DFT results

BiCoO5V (P-1, #2); r2SCAN+U; elastic tensor component C11 117 GPa; elastic tensor component C12 40.9 GPa; elastic tensor component C13 38.1 GPa; elastic tensor component C22 112 GPa; elastic tensor component C23 34.5 GPa; elastic tensor component C33 117 GPa
LiNa4Pa3Te8 (R-3m, #166); r2SCAN+rVV10; magnetization M 0.25 Bohr magnetons per atom
N6Si2Sr5 (C2/m, #12); HSE06 hybrid DFT; calculated direct band gap 3.10 eV; calculated electronic band gap Eg with SOC included 3.00 eV
Au2LaRh (C2/c, #15); r2SCAN meta-GGA; lanthanum 5d occupation number per atom 2.1; occupied La 5d band center relative to the Fermi level -2.92 eV; lanthanum 4f occupation number per atom 0.2; occupied La 4f band center relative to the Fermi level -2.19 eV; rhodium 4d occupation number per atom 8.4; occupied Rh 4d band center relative to the Fermi level -2.06 eV
Br6Ca3Cl2Na2 (R-3m, #166); r2SCAN+rVV10; avg. Bader vol. (Na) 10.4 Å3; avg. Bader vol. (Ca) 13.4 Å3; avg. Bader vol. (Br) 42.3 Å3; avg. Bader vol. (Cl) 35.2 Å3
B2Ca3N4 (C2/m, #12); r2SCAN meta-GGA; average volume per atom 13.9 Å^3/atom
K4Pu3Se8Zr (R-3m, #166); r2SCAN+rVV10; DOS(EF) 0.55 per eV per atom
LiGaGe (P63mc); r2SCAN meta-GGA; ΔEf -0.32 eV per atom
eta-carbide CMo4Ni2; r2SCAN meta-GGA; elastic shear modulus 133 GPa; Young's modulus 346 GPa; negative ratio of transverse to axial strain 0.30; density 9.61 g/cm³; bulk modulus (K) 289 GPa; universal elastic anisotropy (AU) 0.02
In2SnMoO8 (Cmmm); r2SCAN meta-GGA; average electron effective mass 0.69 m0
Fe2Sc3Sn4 (C2/m, #12); r2SCAN meta-GGA; plasma frequency ωp 2.18 eV; root-mean-square Fermi velocity 2.94 ×10⁵ m/s; interconnect figure of merit ρλ 32.3 ×10⁻¹⁶ Ω m²; ωp,min 1.49 eV; maximum plasma frequency 2.68 eV; resistivity scaling figure of merit ρλ for the best axis 22.6 ×10⁻¹⁶ Ω m²
LiBaScTe3 (Cmcm); r2SCAN+rVV10; Li–Te nearest-neighbor distance 2.65 Å; Sc–Te nearest-neighbor distance 2.94 Å; Ba–Te nearest-neighbor distance 3.46 Å